Ag(100)|MgO|MgO|NiO at +0.25% strain was studied in VASP (PBE+U), where its electronic work function φ equals 3.70 eV, its ordering energy equals 46.4 meV and its work per unit area to separate the interface into two free surfaces equals 0.403 J/m².